Relaxed structures from a DFT study of interstitial Li at the P core of the perfect 60° dislocation in InP (F-43m)

They can include metastable forms and reference structures, such as a clean host or a free molecule. Learned potentials proposed many of the starting structures, and made any amorphous part.

The defect in the dipole's cell (In288LiP288, charge +2, net moment 1 μB), relaxed in r2SCAN:
577
Lattice="19.6787 -20.5315 -0.9592 23.5939 20.5315 0.4259 0 0 16.707" pbc="T T T"
P 25.761 -0.473 -0.32
In 19.049 -2.973 -0.058
P 16.691 -3.866 0.039
P 23.938 -3.848 -0.044
In 26.351 -2.99 -0.04
P 11.513 -0.839 -0.045
P 21.718 -7.257 0.124
In 24.124 -6.409 0.1
P 31.579 -3.569 0.1
In 12.072 -3.341 0.122
P 21.525 -17.538 0.193
In 23.976 -16.658 0.19
P 24.143 -14.093 0.217
In 26.584 -13.256 0.238
In 19.35 -13.245 0.249
P 19.387 -10.687 0.247
P 26.648 -10.672 0.199
In 21.784 -9.818 0.195
In 29.079 -9.796 0.237
P 29.094 -7.187 0.151
In 16.905 -6.417 0.191
In 31.521 -6.222 0.202
In 16.815 -16.699 0.254
P 16.963 -14.147 0.32
In 14.626 -9.862 0.365
P 14.548 -7.322 0.352
In 34.207 -2.894 0.407
P 12.245 -10.715 0.508
In 9.805 -6.659 0.606
P 42.162 -0.476 0.562
In 37.477 0.429 0.604
P 7.395 -7.352 0.736
P 9.789 -4.16 0.744
P 35.006 -0.42 0.687
P 38.008 2.948 0.757
In 5.358 -2.936 0.907
In 33.453 4.059 0.931
In 35.862 7.295 0.871
P 33.445 6.566 0.987
P 6.072 -0.45 1.116
In 1.341 0.46 1.074
P 31.096 3.176 1.062
In 31.011 10.66 1.086
In 8.586 0.402 1.163
P 9.227 2.905 1.208
In 28.66 7.339 1.166
P 28.615 9.864 1.193
In 11.795 3.645 1.349
P 11.78 6.274 1.295
P 26.311 6.414 1.302
In 14.198 7.229 1.346
P 14.213 9.836 1.273
P 21.49 9.81 1.342
In 16.652 10.679 1.333
In 23.889 10.687 1.3
P 23.956 13.245 1.334
P 16.73 13.259 1.329
In 26.347 14.145 1.279
In 26.449 3.871 1.36
P 19.12 6.39 1.398
In 21.527 7.25 1.376
In 19.178 14.092 1.362
P 19.409 16.653 1.425
P 26.551 16.698 1.374
In 21.867 17.54 1.422
P 16.86 2.962 1.488
P 24.106 2.954 1.481
In 19.276 3.829 1.497
P 14.863 -0.507 1.643
P 29.323 -0.422 1.727
In 17.262 0.415 1.689
In 24.523 0.424 1.732
P 22.153 -0.465 1.754
P 20.276 -3.85 2.046
In 22.664 -2.991 2.015
In 31.428 0.854 2.026
P 27.684 -3.803 2.083
In 15.485 -3.007 2.111
In 30.126 -2.895 2.128
P 25.38 -7.245 2.198
In 20.492 -6.404 2.202
In 27.801 -6.379 2.222
Li 12.12 -1.402 2.199
P 17.948 -17.586 2.33
In 20.359 -16.664 2.285
P 20.53 -14.106 2.329
In 22.942 -13.232 2.303
P 22.998 -10.668 2.284
P 30.281 -10.72 2.338
In 18.195 -9.827 2.335
In 25.417 -9.818 2.278
P 18.109 -7.274 2.276
P 32.733 -7.16 2.314
In 15.813 -13.256 2.411
P 15.819 -10.716 2.432
In 13.342 -6.499 2.447
P 13.17 -3.95 2.375
In 35.206 -6.389 2.455
P 35.395 -3.812 2.501
In 11.05 -9.926 2.617
In 37.912 -2.997 2.556
P 11.002 -7.411 2.684
P 38.574 -0.493 2.682
In 41.025 0.419 2.652
In 6.287 -6.452 2.848
In 34.056 0.676 2.817
In 8.8 -3.182 2.89
In 36.955 3.912 2.856
P 37.018 6.44 2.943
P 6.399 -3.91 2.965
P 34.563 3.158 2.997
In 32.262 7.363 3.092
P 2.458 -0.432 3.167
In 4.917 0.469 3.188
P 5.483 2.994 3.238
In 29.92 4.039 3.163
P 29.871 6.548 3.241
P 32.22 9.877 3.159
P 9.576 -0.732 3.296
In 7.985 3.801 3.29
P 8.108 6.381 3.293
In 27.447 10.718 3.295
In 13.007 10.751 3.347
In 10.566 7.197 3.369
In 25.117 7.275 3.394
P 17.869 9.819 3.427
P 25.07 9.825 3.382
In 20.291 10.669 3.431
P 20.368 13.232 3.447
P 27.485 13.259 3.354
In 22.784 14.108 3.43
P 13.156 2.914 3.484
P 27.648 3.005 3.453
In 15.592 3.83 3.55
P 15.463 6.398 3.453
P 22.737 6.391 3.467
In 17.892 7.25 3.478
P 23.015 16.664 3.503
In 25.431 17.585 3.472
P 20.517 2.966 3.604
In 22.901 3.838 3.557
In 13.699 0.417 3.746
P 18.524 -0.454 3.816
In 20.912 0.425 3.81
In 28.079 0.496 3.776
P 25.759 -0.473 3.851
P 23.935 -3.849 4.125
In 19.053 -2.976 4.114
In 26.348 -2.99 4.133
P 16.701 -3.878 4.204
P 21.716 -7.259 4.294
P 29.095 -7.188 4.327
In 24.122 -6.41 4.273
P 31.58 -3.568 4.277
P 21.519 -17.536 4.368
In 16.816 -16.701 4.425
In 23.968 -16.649 4.363
P 24.139 -14.086 4.392
In 26.581 -13.251 4.412
In 19.351 -13.248 4.422
P 19.386 -10.69 4.417
P 26.647 -10.668 4.375
In 21.784 -9.82 4.369
In 29.08 -9.798 4.411
In 16.91 -6.428 4.365
In 31.522 -6.222 4.379
P 16.962 -14.148 4.484
In 14.631 -9.883 4.525
P 14.558 -7.347 4.503
P 11.488 -0.695 4.459
In 12.059 -3.195 4.605
In 34.209 -2.894 4.583
P 12.247 -10.725 4.687
P 42.139 -0.476 4.738
In 9.816 -6.646 4.801
In 37.483 0.428 4.779
P 7.404 -7.347 4.92
P 35.011 -0.42 4.862
P 38.009 2.949 4.93
P 9.782 -4.15 4.967
In 35.862 7.287 5.048
In 5.362 -2.944 5.073
In 33.453 4.055 5.107
In 1.306 0.467 5.248
P 31.095 3.172 5.237
P 33.445 6.561 5.164
P 6.033 -0.45 5.286
In 8.541 0.384 5.349
In 28.662 7.341 5.343
In 31.014 10.665 5.264
P 9.213 2.889 5.386
P 28.618 9.866 5.371
In 11.78 3.633 5.54
In 26.451 3.872 5.536
P 11.774 6.265 5.477
P 26.312 6.416 5.478
In 14.192 7.222 5.527
P 14.21 9.831 5.451
P 21.489 9.81 5.519
In 16.649 10.675 5.51
In 23.887 10.687 5.477
P 23.953 13.244 5.51
P 16.727 13.256 5.506
In 19.174 14.089 5.538
In 26.345 14.143 5.455
P 26.552 16.694 5.545
P 19.12 6.392 5.575
In 21.527 7.251 5.553
P 19.401 16.65 5.601
In 21.856 17.537 5.595
P 16.864 2.964 5.667
P 24.108 2.955 5.657
In 19.278 3.832 5.677
P 14.922 -0.525 5.877
P 22.161 -0.465 5.926
P 29.321 -0.424 5.901
In 17.293 0.423 5.887
In 24.529 0.425 5.905
P 20.285 -3.852 6.216
In 22.67 -2.991 6.188
In 31.429 0.849 6.196
P 27.682 -3.804 6.257
In 15.54 -3.02 6.296
In 30.124 -2.896 6.303
P 18.116 -7.282 6.448
P 25.377 -7.245 6.373
In 20.496 -6.406 6.375
In 27.8 -6.38 6.396
P 17.945 -17.585 6.506
In 20.358 -16.665 6.464
P 20.528 -14.107 6.506
In 22.941 -13.232 6.482
P 22.995 -10.668 6.46
P 30.279 -10.718 6.515
In 18.198 -9.834 6.509
In 25.415 -9.818 6.455
P 32.732 -7.16 6.491
In 15.817 -13.27 6.58
P 15.825 -10.733 6.595
In 13.381 -6.59 6.623
In 35.206 -6.389 6.632
P 13.286 -4.065 6.597
P 35.395 -3.812 6.679
In 37.912 -2.997 6.735
In 11.049 -9.941 6.796
In 41.025 0.419 6.838
P 11.013 -7.429 6.865
P 38.574 -0.493 6.862
In 6.28 -6.457 7.027
In 34.057 0.673 6.991
In 36.955 3.908 7.033
P 6.374 -3.917 7.147
In 8.767 -3.175 7.094
P 37.018 6.435 7.121
P 34.562 3.155 7.173
P 2.421 -0.431 7.335
In 4.861 0.483 7.339
In 29.92 4.035 7.339
In 32.26 7.355 7.269
P 32.218 9.869 7.335
P 5.47 2.999 7.41
P 29.869 6.544 7.417
P 9.554 -0.744 7.495
In 7.974 3.81 7.456
P 8.101 6.387 7.467
In 10.561 7.2 7.543
In 27.445 10.716 7.472
In 13.006 10.751 7.523
P 27.479 13.256 7.532
P 27.647 3.004 7.629
P 15.452 6.372 7.629
P 22.738 6.393 7.643
In 25.118 7.275 7.571
P 17.862 9.809 7.604
P 25.068 9.824 7.558
In 20.285 10.663 7.608
P 20.362 13.227 7.623
In 22.778 14.105 7.605
In 25.416 17.582 7.636
P 13.132 2.842 7.66
In 15.565 3.794 7.727
In 22.905 3.841 7.734
In 17.88 7.237 7.654
P 23.003 16.662 7.675
P 20.523 2.967 7.781
In 13.646 0.312 7.918
P 18.563 -0.456 7.996
P 25.761 -0.474 8.027
In 20.939 0.429 7.989
In 28.081 0.495 7.952
P 23.937 -3.849 8.301
In 19.085 -2.978 8.296
In 26.35 -2.991 8.31
In 24.123 -6.41 8.449
P 16.742 -3.888 8.39
P 21.517 -17.536 8.55
In 23.967 -16.654 8.544
In 21.783 -9.82 8.546
P 21.717 -7.259 8.471
P 29.092 -7.186 8.503
In 16.925 -6.438 8.542
P 31.578 -3.568 8.453
In 16.816 -16.703 8.604
P 24.137 -14.09 8.572
In 26.579 -13.253 8.591
In 19.35 -13.25 8.6
P 19.385 -10.691 8.595
P 26.644 -10.669 8.553
In 29.076 -9.795 8.586
In 31.52 -6.222 8.555
P 11.464 -0.849 8.635
P 16.962 -14.151 8.662
In 14.647 -9.932 8.702
P 14.595 -7.408 8.68
In 12.104 -3.324 8.705
In 34.208 -2.895 8.761
P 12.249 -10.733 8.867
P 42.148 -0.475 8.924
In 9.815 -6.669 8.977
P 35.007 -0.42 9.04
In 37.48 0.427 8.958
P 7.4 -7.36 9.094
P 9.789 -4.175 9.136
P 38.009 2.946 9.108
In 5.319 -2.943 9.234
In 35.86 7.28 9.226
In 33.452 4.051 9.285
P 33.443 6.557 9.342
P 5.953 -0.439 9.434
In 1.32 0.464 9.444
P 31.094 3.17 9.415
In 31.011 10.654 9.44
In 8.411 0.401 9.461
In 28.661 7.336 9.519
P 28.614 9.86 9.547
P 9.184 2.883 9.55
P 11.768 6.259 9.648
P 14.208 9.827 9.626
In 26.336 14.141 9.63
In 11.762 3.626 9.697
In 26.452 3.871 9.713
P 26.311 6.414 9.655
In 14.189 7.217 9.699
In 21.527 7.251 9.729
P 21.487 9.81 9.695
In 16.648 10.673 9.686
In 23.885 10.686 9.653
P 23.946 13.242 9.686
P 16.727 13.255 9.683
In 19.174 14.089 9.715
P 26.519 16.694 9.718
P 16.866 2.958 9.84
P 24.11 2.955 9.833
In 19.278 3.833 9.85
P 19.12 6.392 9.751
P 19.404 16.651 9.779
In 21.86 17.539 9.776
P 14.966 -0.528 10.042
P 22.173 -0.465 10.109
P 29.319 -0.424 10.08
In 17.321 0.418 10.053
In 24.538 0.426 10.085
P 20.3 -3.854 10.403
P 27.681 -3.804 10.436
In 22.682 -2.991 10.37
In 31.426 0.848 10.377
In 15.548 -3.025 10.462
In 30.123 -2.896 10.481
In 20.356 -16.663 10.645
P 22.993 -10.667 10.639
In 25.414 -9.818 10.633
P 18.124 -7.285 10.632
P 25.376 -7.244 10.552
In 20.503 -6.408 10.556
In 27.798 -6.38 10.574
P 17.943 -17.582 10.688
P 20.526 -14.105 10.686
In 22.939 -13.232 10.661
P 30.278 -10.715 10.689
In 18.2 -9.837 10.689
P 32.733 -7.159 10.667
P 13.332 -4.15 10.725
In 15.82 -13.281 10.764
P 15.832 -10.747 10.787
In 13.412 -6.653 10.79
In 35.206 -6.389 10.809
P 35.396 -3.812 10.856
In 37.914 -2.997 10.913
In 11.047 -9.944 10.975
P 11.023 -7.432 11.042
P 38.574 -0.492 11.041
In 41.025 0.421 11.019
In 6.267 -6.474 11.196
In 8.696 -3.206 11.218
In 34.055 0.672 11.17
In 36.955 3.904 11.211
P 6.317 -3.934 11.306
P 11.543 -0.992 11.29
P 37.019 6.431 11.299
P 34.562 3.153 11.351
In 32.259 7.354 11.447
P 9.403 -0.734 11.528
P 2.455 -0.432 11.53
In 29.919 4.036 11.516
P 32.217 9.868 11.513
In 4.91 0.477 11.563
P 5.475 2.999 11.595
In 7.978 3.805 11.631
P 8.103 6.384 11.646
P 29.868 6.544 11.595
In 27.441 10.709 11.648
In 10.559 7.205 11.712
In 25.117 7.273 11.748
P 25.065 9.821 11.735
In 13.007 10.752 11.698
P 27.467 13.248 11.706
P 13.131 2.896 11.839
P 27.647 3.004 11.807
P 15.457 6.382 11.803
P 22.738 6.393 11.82
In 17.886 7.243 11.83
P 17.865 9.814 11.78
In 20.287 10.666 11.785
P 20.364 13.229 11.801
In 22.779 14.107 11.783
In 25.422 17.586 11.826
In 15.582 3.808 11.9
In 22.905 3.841 11.91
P 23.008 16.664 11.857
In 13.618 0.381 12.023
P 20.523 2.967 11.956
In 28.08 0.495 12.132
P 18.574 -0.458 12.17
P 25.761 -0.474 12.21
In 20.946 0.431 12.168
P 23.938 -3.848 12.487
In 19.087 -2.979 12.475
In 26.351 -2.99 12.491
In 24.123 -6.409 12.63
P 16.744 -3.886 12.566
P 31.578 -3.568 12.63
P 21.52 -17.536 12.728
In 23.97 -16.652 12.726
P 24.139 -14.089 12.75
P 26.645 -10.67 12.729
In 21.782 -9.819 12.727
P 21.717 -7.258 12.655
P 29.093 -7.187 12.68
In 16.929 -6.434 12.72
In 31.521 -6.222 12.731
In 12.055 -3.175 12.681
In 16.815 -16.699 12.787
In 26.581 -13.253 12.769
In 19.348 -13.247 12.781
P 19.384 -10.688 12.779
In 29.078 -9.796 12.764
P 16.96 -14.146 12.852
In 14.651 -9.938 12.892
P 14.604 -7.416 12.874
In 34.208 -2.895 12.937
P 12.252 -10.737 13.043
In 9.835 -6.604 13.136
P 42.153 -0.474 13.101
In 37.479 0.428 13.136
P 35.007 -0.42 13.218
P 7.422 -7.327 13.265
P 9.795 -4.089 13.277
P 38.008 2.948 13.288
In 5.351 -2.932 13.423
In 35.86 7.277 13.403
In 33.451 4.051 13.462
P 33.443 6.556 13.519
P 6.114 -0.448 13.619
In 1.327 0.463 13.623
P 31.093 3.171 13.592
In 31.022 10.68 13.615
In 8.637 0.406 13.678
P 9.231 2.914 13.729
In 28.665 7.346 13.697
P 28.625 9.873 13.723
P 11.776 6.298 13.825
P 26.316 6.419 13.832
P 14.213 9.838 13.803
In 23.887 10.688 13.83
In 26.342 14.147 13.807
In 11.791 3.686 13.887
In 26.452 3.875 13.89
P 19.121 6.394 13.927
In 14.202 7.232 13.876
In 21.528 7.252 13.906
P 21.489 9.812 13.872
In 16.653 10.679 13.863
P 23.951 13.245 13.863
P 16.73 13.259 13.86
In 19.177 14.092 13.894
P 26.544 16.7 13.9
P 16.867 2.967 14.016
P 24.11 2.957 14.011
In 19.282 3.834 14.025
P 19.407 16.653 13.957
In 21.864 17.54 13.956
P 14.926 -0.526 14.128
In 17.293 0.426 14.196
P 22.166 -0.463 14.293
P 29.319 -0.424 14.259
In 24.533 0.427 14.267
P 20.288 -3.851 14.59
P 27.683 -3.805 14.614
In 15.524 -3.018 14.618
In 22.674 -2.99 14.552
In 31.426 0.849 14.555
P 25.378 -7.245 14.73
In 20.497 -6.404 14.738
In 30.125 -2.896 14.658
In 20.358 -16.662 14.821
In 22.941 -13.231 14.838
P 22.996 -10.667 14.817
In 25.416 -9.818 14.811
P 18.116 -7.275 14.819
P 32.733 -7.157 14.844
In 27.8 -6.381 14.752
P 13.258 -4.06 14.759
P 17.946 -17.583 14.865
P 20.528 -14.104 14.863
P 30.28 -10.712 14.869
In 18.196 -9.828 14.871
In 13.383 -6.583 14.933
In 15.815 -13.264 14.953
P 15.824 -10.726 14.989
In 35.207 -6.387 14.986
P 35.396 -3.811 15.033
In 11.047 -9.929 15.139
In 37.914 -2.997 15.09
P 11.013 -7.413 15.203
P 38.574 -0.492 15.217
In 41.025 0.42 15.194
In 34.054 0.674 15.347
In 6.276 -6.462 15.37
In 8.734 -3.191 15.408
In 36.954 3.909 15.389
P 6.348 -3.92 15.495
P 34.562 3.156 15.529
P 37.019 6.436 15.479
In 32.26 7.36 15.621
P 2.49 -0.433 15.693
In 4.963 0.461 15.713
In 29.919 4.038 15.693
P 32.218 9.875 15.687
P 9.513 -0.753 15.799
P 5.49 2.993 15.767
In 7.989 3.803 15.816
P 8.109 6.383 15.822
P 29.87 6.547 15.771
In 27.444 10.714 15.823
In 10.563 7.21 15.902
In 25.117 7.274 15.924
P 25.068 9.823 15.911
In 13.009 10.755 15.876
P 27.476 13.254 15.881
P 13.146 2.893 15.995
P 27.647 3.005 15.984
P 15.461 6.389 15.981
P 22.737 6.391 15.996
In 17.89 7.246 16.008
P 17.868 9.817 15.957
In 20.29 10.668 15.962
P 20.369 13.232 15.978
In 22.785 14.109 15.961
P 23.02 16.665 16.034
In 25.437 17.588 16.004
In 13.649 0.367 16.118
P 20.518 2.966 16.133
In 15.582 3.816 16.076
In 22.902 3.838 16.087
P 18.523 -0.453 16.341
In 20.912 0.426 16.343
In 28.08 0.496 16.31
